Simulation summary

* SnHfSi2O8 (space group I-4m2): mBJ conduction-band effective mass 0.51 mₑ
* K6ZnSe4 (space group P63mc), -0.75% biaxial strain in the (0001) plane: DFT (PBE) conduction-band effective mass 0.28 mₑ
* HfSnZr2O8 (space group I-42m): DFT (PBE) conduction-band effective mass 0.72 mₑ
* Sc2Ge2Se5 (space group P-3m1): DFT-LDA conduction-band effective mass 0.23 mₑ
* HfSiO4 (space group P-421m), 2.5 GPa: DFT (PBE) conduction-band effective mass 1.56 mₑ
* phosgenite-type Pb2CO3Br2, 2.5 GPa: r2SCAN meta-GGA conduction-band effective mass 0.52 mₑ
* YLaGeI2, two-dimensional structure, strained -1.5% along both in-plane axes: DFT (PBE) (remark: doubtful: the gap is so narrow that the bands may be inverted) conduction-band effective mass 0.21 mₑ
* SiGeN2O (space group Cc): PBE+D3(BJ) conduction-band effective mass 0.43 mₑ